Simulation summary

Within r2SCAN+rVV10, a surface Ti atom (bonded to 3 N, and to 3 O of the adsorbate; 1.0 Å above the adsorbate-free surface's top heavy atom) beside intact adsorbed O3 on NH/TiN(111) (1 ML, bulk-continuation N sites) (coverage 1.08 per nm²) (remark: an idealized termination; at best metastable, as a reacted form is lower; a bond of the surface opens) is found to have a shortest bond length Ti-N of 1.94 Å, a longest bond length Ti-N of 2.04 Å, a shortest bond length Ti-O (to the adsorbate) of 1.95 Å and a longest bond length Ti-O (to the adsorbate) of 2.01 Å.

A Br atom (bonded to 2 Ga of the surface) of reacted HBr (split into Br (on Ga) and H (on O)) on bare β-Ga2O3(010) (coverage 0.73 per nm²) was studied in r2SCAN ΔSCF on r2SCAN+rVV10 geometries (remark: its lab check passed, but had no case like this; the surface is metastable, as it has a lower form; other products may be lower), where its core-level Br 3d5/2 binding energy (from the vacuum level of the adsorbate-free surface, calibrated to one measured line) equals 75.74 eV.

the reaction Ni(CH2CHCH2)(Cp)* → Ni(CH2CHCH)(Cp)* + H* on Ni-terminated δ-Ni2Si(100) (axes b < a < c) precovered with 4.8 I per nm² (1.05 nm² cell) was studied in optB88-vdW//rev-vdW-DF2 (remark: the same calculation in rev-vdW-DF2 missed its lab check on clean surfaces' barriers; the barrier may be too high, as the path starts above the reactants' lowest state; the layer rearranges into a higher form than its reference, and a lower one may exist; it binds differently on the clean surface), where its energy of the transition state less that on the clean surface, both relative to the gas equals 2.99 eV.

Within rev-vdW-DF2, an ordered monolayer of the carboxylic acid C12H25NO2 (R-COOH → RCOO* + H*, R = 11-aminoundecyl, H* on a surface anion) on bare m-HfO₂(001) surface (remark: this kind of calculation missed its lab check; at one density or more, includes a rearrangement of the surface) is found to have a packing density with the lowest energy per molecule (out of 2.53 and 3.79) of 2.53 molecules/nm².

Within rev-vdW-DF2//r2SCAN+rVV10, RuO₄ on the Si₀.₅Ge₀.₅(100) surface bearing OH on Si and H on Ge of every dimer in the alternate-side configuration (coverage 0.82 per nm², reacted: split into RuO2 (on Ge and Si), O (on Si) and O (on Ge and Si), 2 Ru-O bonds opened) (remark: not checked against measurements; one random arrangement of the alloy; other products may be lower) is found to have a reactive adsorption energy from the gas (negative if exothermic) of -5.98 eV.

Within r2SCAN on r2SCAN+rVV10 geometries, intact adsorbed Ta(NtBu)(NEt2)3 on β-Si3N4(0001) with 6.0 NH2 and 6.0 NH per nm² (coverage 0.67 per nm²) is found to have a shift of the vacuum level by the adsorbate (relative to the adsorbate-free surface) of -0.05 eV.

Within DFT-HSE06, interstitial H near the GeO₂/Ge(001) interface (0.1 Å into the Ge from interface 2, bonded to 1 O at charge +1, bonded to 1 O at charge -1) (remark: one site in one model; the H stays a proton, with its electrons on the stack's own atoms; this method missed its lab check) is found to have an isotropic Ge-73 hyperfine coupling of the atom with the most spin (charge state 0) of -179.5 MHz.

an O vacancy with 2 neighboring O replaced by 2 N, near the a-SiO₂/a-InGaZnO₄ interface (0.7 Å into the amorphous InGaZnO4 from interface 2) was studied in HISS (remark: one site in one model; a lower structure may be missing; its depth differs with its charge; not checked against measurements), where its passivation reaction energy (negative if exothermic) exchanging atoms with N2 molecules and O2 molecules (Fermi level at mid-gap of amorphous InGaZnO4) equals 9.91 eV.

Within DFT-HSE06, Zn_Al near the a-Al₂O₃/a-In₃GaZn₂O₈ interface (1.3 Å into the amorphous Al2O3 from interface 1, at a site bonded to 4 O) (remark: one site in one model; this method missed its lab check) is found to have an isotropic O-17 hyperfine coupling of the atom with the most spin (charge state 0) of -38.5 MHz.

An O atom (of a hydroxyl; neighbours Zn at 2.10 Å (which has 5 O), In at 2.21 Å (4 O), In at 2.30 Å (6 O); H at 0.968 Å; 0.97 Å from the defect) at interstitial H (charge -1; as a hydroxyl; nearest metals Zn at 2.4 Å, Zn at 2.7 Å, In at 2.7 Å, In at 2.9 Å and In at 2.9 Å) in amorphous In-Ga-Zn oxide (In:Ga:Zn = 3:1:1) was studied in DFT-r2SCAN (remark: such values missed their lab check; a learned potential made the glass; metals trap two of the electrons, and in HSE06 such forms are almost never as stable as charge +1; includes a lasting rearrangement of the glass), where its quadrupole coupling C_Q of ¹⁷O equals -6.29 MHz and its field-gradient asymmetry η equals 0.27.

a single Bi adatom at a B step (with a triangular microfacet) of Pt(111) was studied in transition-state theory on r2SCAN+rVV10 with PBEsol's prefactor (remark: this method missed its lab check on barriers; the slab's magnetism may be an artefact), where its rate per path of hopping on the terrace (25 °C) equals 3.9e+07 s⁻¹, its rate per path of hopping on the terrace (100 °C) equals 3.3e+08 s⁻¹, its rate per path of hopping on the terrace (250 °C) equals 3.8e+09 s⁻¹ and its rate per path of hopping on the terrace (400 °C) equals 1.5e+10 s⁻¹.

Within ωB97M-V/C-PCM//B3LYP-D4, the cleavage of the Ge–Si bond by aqueous OH⁻ in the GeH(SiH₃)F-SiH₃ cluster model of SiGe (3 further explicit waters, etchant at 1 mol/L, associative path) (remark: this method missed its lab check; ωB97M-V's barriers for Ge and SiGe are far above those from measured etch rates) is found to have a Gibbs energy barrier at 25 °C (largest rise from the reactants or any minimum reached first) of 106.5 kJ/mol and a log10 of the Eyring rate per bond in s⁻¹ (25 °C, 1 mol/L of etchant) of -5.9.